Within HISS + transition-state theory with r2SCAN prefactors, interstitial H in amorphous InGaZnO4 (168-atom sample no. 8) (remark: a learned potential made the glass; the activation energy is too high, to judge by measurements; corrected for the glass's own relaxation) is found to have a log10 of the diffusivity's Arrhenius prefactor in cm²/s (charge +1, 100 to 400 °C) of -2.0.